First-principles data

When Tm2CoIn8 [P4/mmm, tetragonal] is calculated with r²SCAN, the shear modulus is 35 GPa and the Young's modulus is 89 GPa.

When CaCdF4 [I4_1/amd, tetragonal] is calculated with r²SCAN, the electronic permittivity is 2.41.

When Sc3Te2S2 [C2/m, monoclinic] is calculated with r²SCAN, the density is 4.52 g/cm³, the energy above competing phases is 51 meV/atom, the cohesive energy is 5.01 eV/atom and the states at Fermi level is 0.30 per eV per atom.

When CuAl2-type iron digermanide is calculated with r²SCAN, the energy of formation is 0.10 eV/atom.

We ran r2SCAN+rVV10 on BiScS3 [Pnma, orthorhombic] and found that its density is 5.01 g/cm³, its energy above competing phases is 8 meV/atom and its cohesive energy is 4.51 eV/atom.

We ran HSE on HfTe4Cl6 [P-1] and found that its calculated band gap is 1.33 eV.

We ran r2SCAN+rVV10 on the (0001) surface plane of CdAl12O19 [P6_3/mmc, hexagonal] (remark: may be polar) and found that its surface energy is 1.87 J/m2.

When In3SbSe2 [I4/mmm, tetragonal] is calculated with r2SCAN+rVV10, the energy of formation is -0.44 eV/atom.

When PdPt4Sb2 [I4/mcm, tetragonal] is calculated with r2SCAN+rVV10, the net moment is 0.00 μB/atom.

We ran r²SCAN on Gd5Ru2O12 [C2/m, monoclinic] and found that its density is 7.59 g/cm³, its energy above competing phases is -29 meV/atom and its cohesive energy is 6.44 eV/atom.

We ran r²SCAN on NiCu2Zn [P4/mmm, tetragonal] and found that its phonon-limited resistivity at 300 K along the best direction in r2SCAN is 3.28 μΩ cm, its ratio of the highest to the lowest resistivity by direction in r2SCAN is 2.22, its phonon-limited resistivity at 77 K by Ziman's formula in r2SCAN is 0.59 μΩ cm, its rise of the phonon-limited resistivity with temperature at 300 K in r2SCAN is 0.365 % per K, its Drude lifetime of the electrons at 300 K in r2SCAN is 34.3 fs and its plasma energy in r2SCAN is 5.96 eV.

We ran r2SCAN+U, by a search for non-collinear orders on wolframite-type manganese molybdate and found that its net moment with spins free to turn is 0.00 μB per formula unit.

When PaVO5 [C2/c, monoclinic] is calculated with r2SCAN+U, the energy of formation is -3.14 eV/atom.

We ran r²SCAN on the (1 1 0) surface plane of Hf3P [P4_2/n, tetragonal] and found that its surface energy is 2.03 J/m2.

When Nb8RhSi2Sb4 [I-42m] is calculated with r²SCAN, the mean ε2 of the transitions between bands from 800 to 2500 nm is 36.2, the mean absorption of a small sphere in water from 700 to 1350 nm is 4.0 μm² per μm³ and the mean absorption of a small sphere in water from 400 to 700 nm is 13.3 μm² per μm³.

We ran r²SCAN on the (1 0 0) surface plane of HgIn2O4 [Fd-3m, cubic] and found that its surface energy is 0.91 J/m2.